Calculated properties

Compound, Space group, Theory, Result, observed
Cs3Cu2Cl5, "Pnma, orthorhombic", r²SCAN+SOC, spin-splitting energy ΔE (VB) 0.00 meV; α (VB spin splitting) 0.00 eV Å; CB spin splitting 0.00 meV; spin-splitting parameter α of the conduction band 0.00 eV Å, -
steedeite (NaMn2H2Si3BO11), -, r²SCAN+U, second-order elastic constant C45 1.5 GPa; second-order elastic constant C46 0.4 GPa; second-order elastic constant C56 -9.5 GPa, -
Y8InAl2, "Immm, orthorhombic", r2SCAN, magnitude of the Al quadrupole coupling constant 5.64 MHz; highest pure quadrupole resonance frequency of aluminum 1.52 MHz, -
AgRh2Te4, "Fd-3m, cubic", r²SCAN+rVV10, Ag 4d electron count per atom (filled states) 9.8; occupied Ag 4d band centre relative to E_F -4.73 eV; Rh 4d electron count per atom (filled states) 8.3; occupied Rh 4d band centre relative to E_F -2.71 eV; Te 5s electron count per atom (filled states) 1.8; occupied Te 5s band centre relative to E_F -11.69 eV, -
NaTl2YF6, "C2/m, monoclinic", r2SCAN, yttrium electric field gradient (V_zz) -1.44 ×10²¹ V/m²; η of the EFG at Y 0.37, -
K4BiPu3S8, "R-3m, rhombohedral", r²SCAN+rVV10, electron mass m* in the basal (ab) plane 10 m0, -
Ta2RhSe6, "C2/m, monoclinic", r²SCAN+rVV10, real part of the dielectric function at 633 nm 10; imaginary part of the dielectric function at 633 nm 8.9, -
NiPdPtCu, I-4m2, r2SCAN, modulus of the Ni atomic spin moment with SO coupling 1.05 μB; modulus of the Pd atomic spin moment with SO coupling 0.22 μB; modulus of the Pt atomic spin moment with SO coupling 0.29 μB; total spin magnetization with SOC 1.50 μB per formula unit, -
Cs2NaTaSe4, "Fddd, orthorhombic", r²SCAN+rVV10, average Bader volume of Cs 41.7 Å³; average Bader volume of Na 10.2 Å³; average Bader volume of Ta 16.2 Å³; average Bader volume of Se 46.7 Å³, -
Li2Zr2Ir2SnGe, P-4m2, r²SCAN shifted to the HSE06 gap, ordinary refractive index at 589 nm 4.52; refractive index for 589 nm light polarised parallel to the c-axis 4.57, -
BaPt2Sb, "R-3m, rhombohedral", r²SCAN+rVV10, incompressibility 78 GPa, -
Cs3Sn2(SO4)2Cl3, C2/m, r2SCAN, average electron effective mass 1.60 m0, -
ZrVO4, "I41/a, tetragonal", r²SCAN+U, site-averaged V spin moment (incl. induced contributions) 1 μB, -
Y3RhIr2In2Ge, Amm2, r2SCAN, calculated E_gap 0.00 eV, -
Ba3Rh2Au2, C2/m, r2SCAN, N(E_F) with SOC 0.37 per eV per atom, -
Rb2MnI5, I4mm, r²SCAN+U+rVV10 shifted to the HSE06 gap, calculated blueshift of the absorption onset from the bandgap 0.03 eV; energy at which direct absorption first reaches 10 per micrometre 0.59 eV; direct-transition absorption coefficient α(589 nm) 3.6 per μm; ideal solar cell efficiency for a 0.5 μm thick absorber with direct absorption only 9.9 %, -
CsCl-type NdMg, -, r2SCAN, Nd 5d electron count per atom (filled states) 2.7; occupied Nd 5d band centre relative to E_F -1.08 eV, -
La2Zn2Sn3, "Cmcm, orthorhombic", r2SCAN, mean imaginary dielectric constant ε₂ due to interband transitions at wavelengths of 800 to 2500 nm 40, -
CuFeI2Cl2, "C2, monoclinic", r²SCAN+U+rVV10, density-of-states mass of conduction electrons 8.1 m0; N_c at 300 K 5.7e+20 cm^-3; E(next same-spin CB) − E(lowest CB) 0.23 eV; hole effective mass m_p* 2.7 m0; effective hole mass for density of states calculations 5.4 m0; VB effective density of states at 300 K 3.1e+20 cm^-3, -
BaAgSbSe3, "C2/c, monoclinic", r²SCAN+rVV10, energy spacing of the two uppermost valence bands 0.00 eV, -
NaFePO4, Pnma, r²SCAN+U, energy above the convex hull 45 meV per atom; mass per unit volume 3.55 g/cm3, "density 3.64 g/cm³ (marićite, calculated from X-ray cell)"
RhPd4Pt5, P4/mmm, r2SCAN, modulus of rigidity (G) 71.7 GPa; elastic modulus (E) 195 GPa; Poisson coefficient 0.36; mass per unit volume 16.6 g/cm3; bulk modulus (K) 226 GPa; elastic anisotropy (universal index) 0.59, -
BiSnTaO6, P-31c, r²SCAN shifted to the HSE06 gap, energy at which direct absorption first reaches 1 per micrometre 4.14 eV; calculated blueshift of the absorption onset from the bandgap 0.87 eV; energy at which direct absorption first reaches 10 per micrometre 4.67 eV; direct-transition absorption coefficient α(589 nm) 0.00 per μm; ideal solar cell efficiency for a 0.5 μm thick absorber with direct absorption only 0.9 %, -
La2HgI6, "P-31m, trigonal", r²SCAN+rVV10, density-of-states mass of conduction electrons 11 m0; N_c at 300 K 9.1e+20 cm^-3; energy distance from the lowest conduction band to the next 0.00 eV; hole effective mass m_p* 0.81 m0; effective hole mass for density of states calculations 0.77 m0; VB effective density of states at 300 K 1.7e+19 cm^-3, -